DFT results

| crystal | case | method | remark | result |
|---|---|---|---|---|
| Si2Cl6 adsorbed on the clean C54 TiSi2(001) surface | coverage 0.64 per nm², intact | r²SCAN+rVV10 | partly dissociated, with a bond stretched by over 18%; the thin slab distorts; the surface is metastable, as it has a lower form; at best metastable, as a reacted form is lower in r2SCAN+rVV10; a bond of the surface opens | shortest bond from adsorbate Cl to surface Ti 2.41 Å; shortest Si(ads)–Si(surf) bond 2.39 Å; largest-magnitude change in Si-Cl bond length on adsorption (signed) 0.420 Å; largest-magnitude change in Si-Si bond length on adsorption (signed) 0.117 Å |
| SiH2Cl2/r-TiO2(110) (clean) | coverage 0.87 per nm², intact | r²SCAN+rVV10 | at best metastable, as a reacted form is lower in r2SCAN+rVV10 | shortest bond from adsorbate Cl to surface Ti 2.89 Å; largest-magnitude change in Si-Cl bond length on adsorption (signed) 0.021 Å; largest-magnitude change in Si-H bond length on adsorption (signed) -0.010 Å |
| adsorbed SiCl(CH3)3 on the bare (100) facet of TiN | coverage 0.86 per nm², intact | r²SCAN+rVV10 | at best metastable, as a reacted form is lower in r2SCAN+rVV10 | shortest bond from adsorbate Cl to surface Ti 2.80 Å; largest-magnitude change in Si-Cl bond length on adsorption (signed) 0.026 Å |
| SiBrCl* on Si-terminated TiSi(210) (cell axes b < c < a) | - | rev-vdW-DF2 | - | shortest Cl–Ti bond length between adsorbate and surface 2.57 Å; shortest Si–Ti bond length between adsorbate and surface 2.43 Å; shortest adsorbate-surface Si-Si bond length 2.79 Å; shortest Br–Ti bond length between adsorbate and surface 2.73 Å; r(Cl–Si) within the adsorbate 2.23 Å; r(Si–Br) within the adsorbate 2.43 Å |
| AlCl3 adsorbed on bare tetragonal SrTiO3(001) with TiO2 termination | coverage 0.83 per nm², intact | r²SCAN+rVV10 | partly dissociated, with a bond stretched by over 18%; the real surface's reconstruction is left out | shortest bond from adsorbate Cl to surface Ti 2.36 Å; shortest bond from adsorbate Al to surface O 1.87 Å; largest-magnitude change in Al-Cl bond length on adsorption (signed) 0.419 Å |
| AlCl3 adsorbate on a clean TiC(100) substrate | coverage 0.82 per nm², intact | r²SCAN+rVV10 | - | shortest bond from adsorbate Cl to surface Ti 2.65 Å; shortest bond from adsorbate Al to surface C 2.00 Å; largest-magnitude change in Al-Cl bond length on adsorption (signed) 0.103 Å |